Crystal & Symmetry & Theory & Mean atomic volume [Å³/atom] \\
\hline
Y$_2$RuZnC & P4/mmm & HSE06 hybrid DFT & 18.9 \\